DFT results

Compound & Space group & Functional & Remark & K_0 [GPa] \\
\hline
In3AgP2Se2 & P-4m2, no. 115 & MACE-MPA-0 (machine-learned potential) & - & 51 \\
Zn4Hg4S7Se & P3m1, no. 156 & PBEsol & - & 65 \\
GaAl2B2As5 & Imm2 & PET-OMAD-S (machine-learned potential) & - & 87 \\
BaRbSb & P6_3/mmc, no. 194 & PBEsol & - & 22 \\
Al5Ir4W & P4/mmm, no. 123 & MACE-MPA-0 (machine-learned potential) & - & 248 \\
AuBiO4 & I-4 & MACE-MPA-0 (machine-learned potential) & doubtful: it relaxed to a cell whose proportions differ from the given one's by over 8% & 28 \\
Ag4PdSr & F-43m, no. 216 & PBEsol & - & 87 \\
Au2IrHf & P4/mmm, no. 123 & PET-OMAD-S (machine-learned potential) & - & 206 \\